At the HSE06@PBE level, the (11-20) surface of Al3P2As [P3m1] (5.9 Å thick layer) shows a calculated smallest valence-to-conduction band gap at the same k-point of 1.121 eV.

At the r2SCAN level, the (110) surface of PtPdNi2 [Pmmm] (6.5 Å film) shows a density of states within about 0.2 eV of the Fermi energy of 0.737 states/eV per atom, a near-E_F spin polarization of -69.99 % and a maximum spin magnetic moment on a single atom of 1.209 μ_B.